DFT (r2SCAN) predicts that GaAl3P2Sb2 (R3m, rhombohedral) (strained +1.2% in shear between [11-20] and [1-100]) has a strain energy E_s of 0.471 meV per atom and a shearing stress (τ) of 0.507 GPa. PET-MAD-S 1.6 (machine-learned potential) predicts that beta-molybdenum digermanide (I4/mmm, tetragonal) (strained +3% in shear between [001] and [100]) has a strain energy E_s of 6.439 meV per atom and a shearing stress (τ) of 4.635 GPa. DFT (r2SCAN) gives SnGe5S2Te4 (Cm, monoclinic) (+2% [100] uniaxial strain) a strain energy E_s of 1.167 meV per atom and an axial stress under uniaxial loading (tensile positive) of 0.663 GPa. r2SCAN+D4 predicts that wurtz-stannite Ag2CdSiS4 (biaxially strained by -0.8% in the (010) plane) has a strain energy E_s of 0.578 meV per atom and a mean in-plane normal stress in the tension-positive convention of -0.524 GPa. rigid-ion Morse (force field) gives Al4GeO8 (C2/m, monoclinic) (+1% [100] uniaxial strain) a strain energy E_s of 0.434 meV per atom and an axial stress under uniaxial loading (tensile positive) of 1.423 GPa. SG4 gives In2GeTe (I-42d, tetragonal) (biaxially strained by -1.6% in the (001) plane) a strain energy E_s of 3.088 meV per atom and a mean in-plane normal stress in the tension-positive convention of -0.932 GPa. MACE-MPA-0 (machine-learned potential) gives MgCd2Te3 (Cmc21, orthorhombic) (-0.75% [001] uniaxial strain) a strain energy E_s of 0.305 meV per atom and an axial stress under uniaxial loading (tensile positive) of -0.360 GPa. MACE-MPA-0 (machine-learned potential) predicts that γ-Si3N4 (Fd-3m) (+3% biaxial strain in the (111) plane) has a strain energy E_s of 38.89 meV per atom and a mean in-plane normal stress in the tension-positive convention of 22.68 GPa. DFT (LDA) gives AlSb (aluminium antimonide) (P63/mmc, hexagonal) (biaxially strained by +2% in the (0001) plane) (remark: doubtful) a strain energy E_s of 3.570 meV per atom. DFT (r2SCAN) predicts that MgCu2HfTe4 (I-42m) (-3% biaxial strain in the (001) plane) has a strain energy E_s of 9.054 meV per atom and a mean in-plane normal stress in the tension-positive convention of -1.643 GPa. DFT (LDA) predicts that 1T-HfSe2 (P-3m1) (-1.6% uniaxial strain along [1-100]) has a strain energy E_s of 2.485 meV per atom and an axial stress under uniaxial loading (tensile positive) of -1.815 GPa. DFT (r2SCAN) gives ScAlN2 (Pmmn) (+3% uniaxial strain along [100]) a strain energy E_s of 12.44 meV per atom and an axial stress under uniaxial loading (tensile positive) of 13.29 GPa.